Relaxed structures from a DFT study of Si2H6 adsorbed on Si-terminated TaSi2(10-12) precovered with 17.7 Ta per nm²

They can include metastable forms and reference structures, such as a clean host or a free molecule. Learned potentials proposed many of the starting structures, and made any amorphous part.

A slab (H6Si62Ta54), relaxed in rev-vdW-DF2 with the first 45 atoms held:
122
Lattice="14.3049 0 0 -4.6427 10.6756 0 0 0 30" pbc="T T F"
Si 10.787 1.638 6
Si 6.519 2.264 6.038
Si -0.298 5.197 6
Si 9.74 5.822 6.038
Si 2.923 8.755 6
Si -1.344 9.381 6.038
Si 13.721 0.529 6.488
Si 2.636 4.087 6.488
Si 5.857 7.646 6.488
Ta 8.317 0.564 6.88
Si 4.068 1.101 6.86
Ta 11.538 4.123 6.88
Si 7.289 4.66 6.86
Ta 0.454 7.681 6.88
Si 10.509 8.218 6.86
Ta 0.257 3.004 7.31
Ta 3.478 6.563 7.31
Ta 6.698 10.121 7.31
Ta 1.67 0.107 7.74
Ta 4.891 3.665 7.74
Ta 8.112 7.224 7.74
Si 9.069 3.049 7.759
Si -2.015 6.607 7.759
Si 1.205 10.166 7.759
Si 12.182 1.921 8.132
Si 1.098 5.48 8.132
Si 4.319 9.038 8.132
Si 6.761 2.045 8.581
Si 2.493 2.671 8.62
Si 9.981 5.604 8.581
Si 5.714 6.229 8.62
Si -1.103 9.162 8.581
Si 8.935 9.788 8.62
Si 9.695 0.936 9.069
Si -1.389 4.494 9.069
Si 1.831 8.053 9.069
Si 0.042 1.508 9.442
Si 3.263 5.067 9.442
Si 6.483 8.625 9.442
Ta 4.291 0.971 9.461
Ta 7.512 4.53 9.461
Ta 10.733 8.088 9.461
Ta 10.536 3.411 9.891
Ta -0.548 6.97 9.891
Ta 2.672 10.528 9.891
Ta 11.946 0.494 10.326
Ta 0.86 4.051 10.342
Si 5.032 3.444 10.372
Si 8.246 7.003 10.354
Ta 4.092 7.616 10.351
Si -2.839 10.563 10.364
Si 8.141 2.317 10.727
Si 11.378 5.884 10.681
Si 0.311 9.45 10.695
Si 2.733 2.439 11.207
Si 12.799 3.002 11.19
Si 5.946 5.984 11.191
Si 1.718 6.602 11.161
Si 9.181 9.559 11.182
Si 4.914 10.147 11.203
Si 5.706 1.294 11.646
Si 8.896 4.842 11.615
Si -2.168 8.411 11.624
Si 10.271 1.947 12.016
Si -0.817 5.524 12.02
Si 2.452 9.045 12.009
Ta 3.477 4.912 12.097
Ta 6.701 8.453 12.103
Ta 0.299 1.367 12.161
Ta 3.379 0.197 12.405
Ta 9.807 7.308 12.399
Ta 6.553 3.763 12.451
Ta 11.171 4.426 12.778
Ta 0.098 7.954 12.769
Si 11.991 0.29 12.91
Ta 7.972 0.839 12.86
Si 1.029 3.981 12.95
Si 4.217 7.343 13.052
Si 6.775 6.201 13.542
Si 9.966 9.728 13.567
Si 3.335 2.688 13.658
Si 12.789 2.838 13.788
Si 1.932 6.554 13.785
Si 5.16 10.002 13.996
Ta 5.531 1.363 14.291
Ta 8.885 4.835 14.253
Ta -2.208 8.366 14.267
Ta -0.664 5.426 14.548
Ta 2.572 9.095 14.537
Ta 10.376 1.912 14.565
Si -0.12 9.777 14.575
Si 7.616 2.735 14.681
Si 10.891 6.263 14.656
Ta 8.431 7.856 14.728
Ta 2.077 0.488 14.831
Ta 5.01 4.418 14.811
Ta 13.237 0.711 15.094
Ta 0.546 2.772 15.215
Ta 5.59 7.819 15.194
Ta 2.307 4.62 15.262
Ta 11.536 4.088 15.9
Ta 0.471 7.632 15.89
Ta 8.3 0.581 16.01
Ta 3.269 6.917 16.112
Ta 7.08 5.507 16.225
Ta 3.737 2.11 16.28
Ta 6.494 10.306 16.45
Ta 10.143 9.126 16.465
Ta 8.998 3.364 16.749
Ta -2.03 6.852 16.734
Ta 1.143 10.392 16.726
Ta 6.271 2.513 16.911
Ta 9.55 6.223 16.922
Ta -1.469 9.669 16.874
Si 7.456 7.958 17.161
H 9.552 0.119 17.409
Si 13.384 0.595 17.602
H 8.313 4.934 17.824
H 10.667 7.704 17.761
H 9.769 10.065 18.128
H 11.938 0.016 18.199
H -0.626 1.482 18.769

A slab (H6Si62Ta54), relaxed in rev-vdW-DF2 with the first 45 atoms held:
122
Lattice="14.3049 0 0 -4.6427 10.6756 0 0 0 30" pbc="T T F"
Si 10.787 1.638 6
Si 6.519 2.264 6.038
Si -0.298 5.197 6
Si 9.74 5.822 6.038
Si 2.923 8.755 6
Si -1.344 9.381 6.038
Si 13.721 0.529 6.488
Si 2.636 4.087 6.488
Si 5.857 7.646 6.488
Ta 8.317 0.564 6.88
Si 4.068 1.101 6.86
Ta 11.538 4.123 6.88
Si 7.289 4.66 6.86
Ta 0.454 7.681 6.88
Si 10.509 8.218 6.86
Ta 0.257 3.004 7.31
Ta 3.478 6.563 7.31
Ta 6.698 10.121 7.31
Ta 1.67 0.107 7.74
Ta 4.891 3.665 7.74
Ta 8.112 7.224 7.74
Si 9.069 3.049 7.759
Si -2.015 6.607 7.759
Si 1.205 10.166 7.759
Si 12.182 1.921 8.132
Si 1.098 5.48 8.132
Si 4.319 9.038 8.132
Si 6.761 2.045 8.581
Si 2.493 2.671 8.62
Si 9.981 5.604 8.581
Si 5.714 6.229 8.62
Si -1.103 9.162 8.581
Si 8.935 9.788 8.62
Si 9.695 0.936 9.069
Si -1.389 4.494 9.069
Si 1.831 8.053 9.069
Si 0.042 1.508 9.442
Si 3.263 5.067 9.442
Si 6.483 8.625 9.442
Ta 4.291 0.971 9.461
Ta 7.512 4.53 9.461
Ta 10.733 8.088 9.461
Ta 10.536 3.411 9.891
Ta -0.548 6.97 9.891
Ta 2.672 10.528 9.891
Ta 11.955 0.485 10.348
Ta 0.863 4.04 10.339
Ta 4.084 7.614 10.297
Si 5.027 3.439 10.364
Si 8.281 7.003 10.38
Si -2.833 10.559 10.354
Si 8.151 2.33 10.725
Si 11.346 5.886 10.725
Si 0.293 9.455 10.688
Si 1.729 6.572 11.128
Si 2.74 2.439 11.227
Si 12.797 2.996 11.211
Si 5.949 5.991 11.182
Si 9.186 9.542 11.208
Si 4.917 10.168 11.179
Si -2.169 8.389 11.605
Si 5.661 1.306 11.652
Si 8.901 4.859 11.674
Si 10.286 1.914 12.017
Si -0.823 5.506 12.012
Ta 6.693 8.464 12.044
Si 2.44 9.047 11.971
Ta 3.503 4.909 12.112
Ta 0.338 1.375 12.166
Ta 3.342 0.17 12.436
Ta 6.557 3.775 12.423
Ta 9.774 7.331 12.538
Ta 0.151 7.925 12.734
Ta 7.93 0.823 12.81
Ta 11.176 4.395 12.828
Si 1.066 4.004 12.945
Si 4.207 7.428 12.873
Si 12.046 0.159 13.012
Si 6.77 6.269 13.546
Si -4.114 9.777 13.492
Si 3.277 2.699 13.735
Si 12.84 2.755 13.789
Si 2.024 6.579 13.807
Si 5.122 10.029 13.839
Ta -2.045 8.248 14.197
Ta 5.519 1.408 14.287
Ta 8.807 4.936 14.374
Ta -0.647 5.405 14.535
Ta 2.562 9.117 14.508
Ta 10.442 1.822 14.57
Si 7.684 2.729 14.58
Si -0.07 9.761 14.558
Si 10.966 6.197 14.708
Ta 8.022 8.362 14.733
Ta 5.121 4.394 14.792
Ta 2.211 0.465 14.977
Ta 13.351 0.582 15.146
Ta 5.338 7.876 15.113
Ta 0.643 2.777 15.167
Ta 2.337 4.683 15.313
Ta 8.205 0.577 15.919
Ta 11.635 3.98 15.887
Ta 0.532 7.597 15.906
Ta 10.368 8.787 16.008
Ta 6.421 10.193 16.176
Ta 3.785 2.284 16.342
Ta 6.999 5.904 16.302
Ta 3.179 7.021 16.301
Ta 9.077 3.219 16.733
Ta 0.998 10.654 16.683
Ta -1.935 6.643 16.764
Ta 6.372 2.856 16.87
Ta 9.625 5.992 16.926
Ta -1.479 9.4 16.908
H 6.343 4.739 17.854
H 7.917 6.411 18.023
H 7.874 2.829 18.33
Si 7.991 4.654 18.575
Si 7.287 4.814 20.808
H 5.798 4.756 20.911
H 7.771 6.104 21.383
H 7.885 3.678 21.569

A slab (H6Si62Ta54), relaxed in rev-vdW-DF2 with the first 45 atoms held:
122
Lattice="14.3049 0 0 -4.6427 10.6756 0 0 0 30" pbc="T T F"
Si 10.787 1.638 6
Si 6.519 2.264 6.038
Si -0.298 5.197 6
Si 9.74 5.822 6.038
Si 2.923 8.755 6
Si -1.344 9.381 6.038
Si 13.721 0.529 6.488
Si 2.636 4.087 6.488
Si 5.857 7.646 6.488
Ta 8.317 0.564 6.88
Si 4.068 1.101 6.86
Ta 11.538 4.123 6.88
Si 7.289 4.66 6.86
Ta 0.454 7.681 6.88
Si 10.509 8.218 6.86
Ta 0.257 3.004 7.31
Ta 3.478 6.563 7.31
Ta 6.698 10.121 7.31
Ta 1.67 0.107 7.74
Ta 4.891 3.665 7.74
Ta 8.112 7.224 7.74
Si 9.069 3.049 7.759
Si -2.015 6.607 7.759
Si 1.205 10.166 7.759
Si 12.182 1.921 8.132
Si 1.098 5.48 8.132
Si 4.319 9.038 8.132
Si 6.761 2.045 8.581
Si 2.493 2.671 8.62
Si 9.981 5.604 8.581
Si 5.714 6.229 8.62
Si -1.103 9.162 8.581
Si 8.935 9.788 8.62
Si 9.695 0.936 9.069
Si -1.389 4.494 9.069
Si 1.831 8.053 9.069
Si 0.042 1.508 9.442
Si 3.263 5.067 9.442
Si 6.483 8.625 9.442
Ta 4.291 0.971 9.461
Ta 7.512 4.53 9.461
Ta 10.733 8.088 9.461
Ta 10.536 3.411 9.891
Ta -0.548 6.97 9.891
Ta 2.672 10.528 9.891
Ta 11.959 0.476 10.332
Ta 0.864 4.038 10.33
Ta 4.089 7.606 10.327
Si 5.043 3.438 10.377
Si 8.28 6.997 10.383
Si -2.826 10.555 10.354
Si 8.111 2.336 10.743
Si 11.336 5.886 10.722
Si 0.294 9.47 10.689
Si 1.72 6.572 11.127
Si 2.755 2.433 11.216
Si 12.805 2.989 11.19
Si 5.954 5.987 11.208
Si 9.192 9.543 11.225
Si 4.918 10.15 11.172
Si -2.192 8.388 11.617
Si 5.657 1.293 11.681
Si 8.883 4.858 11.696
Si 10.261 1.879 11.941
Si -0.832 5.511 11.989
Ta 6.709 8.481 12.031
Si 2.452 9.018 11.973
Ta 3.503 4.915 12.088
Ta 0.352 1.374 12.162
Ta 3.319 0.165 12.474
Ta 6.54 3.775 12.477
Ta 9.74 7.334 12.587
Ta 0.126 7.958 12.717
Ta 7.952 0.759 12.801
Ta 11.157 4.38 12.803
Si 1.052 3.987 12.913
Si 12.06 0.222 12.974
Si 4.218 7.368 12.988
Si -4.003 9.799 13.487
Si 6.943 6.353 13.552
Si 3.352 2.712 13.703
Si 12.846 2.76 13.74
Si 1.968 6.576 13.691
Si 5.161 10.055 13.943
Ta -2.026 8.193 14.209
Ta 5.53 1.436 14.305
Ta 10.408 1.922 14.456
Ta 8.805 4.868 14.459
Ta -0.696 5.393 14.502
Ta 2.543 9.057 14.501
Si 7.8 2.589 14.556
Ta 7.925 8.63 14.633
Si -0.051 9.736 14.645
Si 10.979 6.123 14.716
Ta 5.087 4.698 14.775
Ta 2.306 0.473 15.092
Ta 13.427 0.614 15.085
Ta 0.634 2.796 15.151
Ta 2.32 4.695 15.215
Ta 5.435 7.887 15.216
Ta 11.655 3.884 15.918
Ta 0.622 7.477 15.901
Ta 10.283 8.556 15.89
Ta 8.232 0.434 16.042
Ta 10.911 0.058 16.319
Ta 3.776 2.542 16.316
Ta 7.107 5.955 16.317
Ta 6.411 2.902 16.719
H 1.762 5.902 16.701
Ta 3.602 6.623 16.695
Ta 9.168 2.97 16.765
Ta -1.9 6.543 16.794
Ta 5.346 0.169 16.873
Ta -1.556 9.264 16.925
Ta 9.757 5.754 16.988
Si 2.432 8.934 17.225
H 9.551 1.087 17.505
Si 4.777 8.863 17.546
H -0.549 10.351 18.245
H 4.344 6.266 18.304
H 1.592 9.829 18.306
H 5.25 9.009 18.971

A slab (H6Si62Ta54), relaxed in rev-vdW-DF2 with the first 45 atoms held:
122
Lattice="14.3049 0 0 -4.6427 10.6756 0 0 0 30" pbc="T T F"
Si 10.787 1.638 6
Si 6.519 2.264 6.038
Si -0.298 5.197 6
Si 9.74 5.822 6.038
Si 2.923 8.755 6
Si -1.344 9.381 6.038
Si 13.721 0.529 6.488
Si 2.636 4.087 6.488
Si 5.857 7.646 6.488
Ta 8.317 0.564 6.88
Si 4.068 1.101 6.86
Ta 11.538 4.123 6.88
Si 7.289 4.66 6.86
Ta 0.454 7.681 6.88
Si 10.509 8.218 6.86
Ta 0.257 3.004 7.31
Ta 3.478 6.563 7.31
Ta 6.698 10.121 7.31
Ta 1.67 0.107 7.74
Ta 4.891 3.665 7.74
Ta 8.112 7.224 7.74
Si 9.069 3.049 7.759
Si -2.015 6.607 7.759
Si 1.205 10.166 7.759
Si 12.182 1.921 8.132
Si 1.098 5.48 8.132
Si 4.319 9.038 8.132
Si 6.761 2.045 8.581
Si 2.493 2.671 8.62
Si 9.981 5.604 8.581
Si 5.714 6.229 8.62
Si -1.103 9.162 8.581
Si 8.935 9.788 8.62
Si 9.695 0.936 9.069
Si -1.389 4.494 9.069
Si 1.831 8.053 9.069
Si 0.042 1.508 9.442
Si 3.263 5.067 9.442
Si 6.483 8.625 9.442
Ta 4.291 0.971 9.461
Ta 7.512 4.53 9.461
Ta 10.733 8.088 9.461
Ta 10.536 3.411 9.891
Ta -0.548 6.97 9.891
Ta 2.672 10.528 9.891
Ta 4.08 7.614 10.285
Ta 11.953 0.49 10.36
Si 5.025 3.441 10.363
Ta 0.865 4.048 10.363
Si 8.262 7 10.36
Si -2.834 10.565 10.363
Si 8.174 2.325 10.707
Si 11.357 5.883 10.722
Si 0.282 9.449 10.68
Si 2.745 2.453 11.231
Si 12.799 2.998 11.243
Si 5.947 5.983 11.173
Si 1.724 6.575 11.158
Si 9.183 9.556 11.193
Si 4.924 10.168 11.16
Si 5.678 1.303 11.637
Si -2.175 8.392 11.613
Si 8.909 4.848 11.66
Si 2.406 9.06 11.943
Si 10.305 1.918 12.035
Si -0.821 5.519 12.034
Ta 6.682 8.453 12.041
Ta 3.519 4.911 12.143
Ta 0.337 1.37 12.192
Ta 3.363 0.183 12.421
Ta 6.583 3.747 12.397
Ta 9.76 7.326 12.455
Ta 7.945 0.826 12.79
Si 4.163 7.502 12.815
Ta 0.123 7.946 12.753
Ta 11.174 4.421 12.851
Si 1.074 4.028 12.996
Si 12.024 0.148 13.072
Si 6.715 6.229 13.531
Si 10.047 9.72 13.533
Si 3.299 2.687 13.737
Si 5.087 9.974 13.823
Si 12.853 2.814 13.868
Si 1.962 6.606 13.878
Ta -2.125 8.312 14.23
Ta 5.573 1.346 14.281
Ta 8.768 4.911 14.343
Ta 2.507 9.161 14.467
Ta 10.433 1.819 14.586
Si 7.719 2.673 14.593
Ta -0.686 5.42 14.573
Si -0.131 9.787 14.597
Si 10.82 6.307 14.694
Ta 5.235 4.24 14.773
Ta 8.15 8.133 14.77
Ta 2.085 0.478 14.866
Ta 5.253 7.775 15.106
Ta 13.383 0.646 15.168
Ta 0.701 2.864 15.236
Ta 2.547 4.739 15.329
Ta 8.271 0.515 15.939
Ta 11.507 4.106 15.878
Ta 0.414 7.623 15.922
Ta 6.483 10.007 16.105
Ta 10.303 8.94 16.177
Ta 3.813 2.14 16.305
Ta 6.881 5.775 16.346
Ta 3.048 7.497 16.566
Ta 9.033 3.242 16.745
Ta 1.158 10.446 16.741
Ta -2.09 6.792 16.763
Ta 6.404 2.646 16.887
Ta 9.483 6.075 16.911
Ta -1.45 9.59 16.916
H 10.55 7.646 17.722
Si 5.468 8.018 17.704
H 6.024 9.591 17.922
H 6.505 5.583 18.198
H 3.895 8.154 18.224
Si 7.771 4.588 18.553
H 5.971 7.68 19.076
H 7.564 4.81 20.025

A slab (Si60Ta54), relaxed in rev-vdW-DF2 with the first 45 atoms held:
114
Lattice="14.3049 0 0 -4.6427 10.6756 0 0 0 30" pbc="T T F"
Si 10.787 1.638 6
Si 6.519 2.264 6.038
Si -0.298 5.197 6
Si 9.74 5.822 6.038
Si 2.923 8.755 6
Si -1.344 9.381 6.038
Si 13.721 0.529 6.488
Si 2.636 4.087 6.488
Si 5.857 7.646 6.488
Ta 8.317 0.564 6.88
Si 4.068 1.101 6.86
Ta 11.538 4.123 6.88
Si 7.289 4.66 6.86
Ta 0.454 7.681 6.88
Si 10.509 8.218 6.86
Ta 0.257 3.004 7.31
Ta 3.478 6.563 7.31
Ta 6.698 10.121 7.31
Ta 1.67 0.107 7.74
Ta 4.891 3.665 7.74
Ta 8.112 7.224 7.74
Si 9.069 3.049 7.759
Si -2.015 6.607 7.759
Si 1.205 10.166 7.759
Si 12.182 1.921 8.132
Si 1.098 5.48 8.132
Si 4.319 9.038 8.132
Si 6.761 2.045 8.581
Si 2.493 2.671 8.62
Si 9.981 5.604 8.581
Si 5.714 6.229 8.62
Si -1.103 9.162 8.581
Si 8.935 9.788 8.62
Si 9.695 0.936 9.069
Si -1.389 4.494 9.069
Si 1.831 8.053 9.069
Si 0.042 1.508 9.442
Si 3.263 5.067 9.442
Si 6.483 8.625 9.442
Ta 4.291 0.971 9.461
Ta 7.512 4.53 9.461
Ta 10.733 8.088 9.461
Ta 10.536 3.411 9.891
Ta -0.548 6.97 9.891
Ta 2.672 10.528 9.891
Ta 4.082 7.614 10.283
Ta 11.953 0.489 10.351
Si 5.021 3.439 10.363
Ta 0.867 4.044 10.356
Si 8.273 7.002 10.367
Si -2.834 10.564 10.359
Si 8.162 2.327 10.716
Si 11.355 5.882 10.722
Si 0.284 9.449 10.687
Si 1.73 6.57 11.143
Si 2.745 2.451 11.238
Si 12.796 2.994 11.232
Si 5.953 5.986 11.165
Si 9.183 9.552 11.198
Si 4.923 10.175 11.174
Si 5.666 1.296 11.646
Si -2.163 8.388 11.602
Si 8.905 4.857 11.655
Si 10.299 1.91 12.037
Si -0.818 5.512 12.028
Ta 6.697 8.456 12.032
Si 2.42 9.065 11.953
Ta 3.517 4.922 12.143
Ta 0.34 1.38 12.18
Ta 3.343 0.172 12.438
Ta 6.563 3.756 12.407
Ta 9.768 7.328 12.495
Ta 7.939 0.825 12.802
Ta 11.176 4.402 12.834
Si 4.196 7.517 12.806
Ta 0.154 7.932 12.758
Si 12.018 0.151 13.035
Si 1.069 4.022 12.984
Si 6.716 6.226 13.519
Si -4.178 9.763 13.492
Si 3.291 2.705 13.752
Si 12.826 2.775 13.852
Si 2.059 6.629 13.87
Si 5.106 9.985 13.856
Ta -2.091 8.264 14.193
Ta 5.526 1.352 14.276
Ta 8.776 4.913 14.34
Ta 2.515 9.191 14.487
Ta 10.398 1.807 14.6
Si 7.666 2.697 14.594
Ta -0.704 5.385 14.561
Si -0.128 9.755 14.604
Si 10.885 6.244 14.673
Ta 5.234 4.29 14.827
Ta 8.012 8.231 14.751
Ta 2.154 0.479 14.944
Ta 5.233 7.765 15.097
Ta 13.343 0.593 15.154
Ta 0.673 2.822 15.205
Ta 2.486 4.73 15.338
Ta 11.495 4.041 15.892
Ta 0.469 7.562 15.909
Ta 8.219 0.572 15.96
Ta 10.311 8.854 16.023
Ta 6.45 10.044 16.145
Ta 3.795 2.218 16.34
Ta 7.009 5.796 16.267
Ta 3.018 7.346 16.463
Ta 9.008 3.311 16.725
Ta 1.073 10.53 16.718
Ta -2.034 6.69 16.759
Ta 6.354 2.657 16.893
Ta 9.559 6.098 16.876
Ta -1.534 9.425 16.918
